DFT results

Within r²SCAN molecular dynamics, one impact of a neutral 35 eV Ar atom on rearranged form of bare β-Si3N4(0001) (incident along the normal, on a line that passes 1.78 Å from N 0.8 Å below the top and 0.46 Å from Si 1.9 Å below the top, slab at 0 K, depths below the host's highest atom, negative above it) (remark: one trajectory, not a mean) is found to have a kinetic energy of the slab (at 172.6 fs) of 8.41 eV and a kinetic energy of the slab (at 213.4 fs) of 8.46 eV.
One impact of a neutral 25 eV Xe atom on initially clean Si(100)-p(2×2) buckled-dimer surface with F at a coverage of 13.5 × 10¹⁴ cm⁻² (θ_i = 0°, aimed at a spot 0.1 Å from the highest-lying Si atom, trajectory line 1.30 Å from F lying 0.8 Å above the top and 1.50 Å from F lying 0.6 Å above the top, T = 0 K, depth counted down from the host's highest atom, negative above it) was studied in r²SCAN molecular dynamics (remark: one trajectory, not a mean), where its kinetic energy of the slab (at 1.3 fs) equals 0.00 eV, its kinetic energy of the slab (at 11.6 fs) equals 0.00 eV, its kinetic energy of the slab (at 22.4 fs) equals 0.07 eV, its kinetic energy of the slab (at 33.8 fs) equals 1.45 eV, its kinetic energy of the slab (at 44.3 fs) equals 5.96 eV and its kinetic energy of the slab (at 49.6 fs) equals 8.66 eV.
Within r²SCAN molecular dynamics, one impact of a neutral 25 eV Ar atom on bare monoclinic HfO2(-111) (incident at 75° from the normal, on a line that passes 1.67 Å from Hf 0.9 Å below the top and 1.94 Å from O 0.4 Å below the top, slab at 0 K, depths below the host's highest atom, negative above it) (remark: the total energy wasn't well conserved; one trajectory, not a mean) is found to have a kinetic energy of the slab (at 1.2 fs) of 0.00 eV, a kinetic energy of the slab (at 7.1 fs) of 0.00 eV, a kinetic energy of the slab (at 13 fs) of 0.00 eV, a kinetic energy of the slab (at 18.9 fs) of 0.00 eV, a kinetic energy of the slab (at 24.8 fs) of 0.00 eV and a kinetic energy of the slab (at 30.7 fs) of 0.01 eV.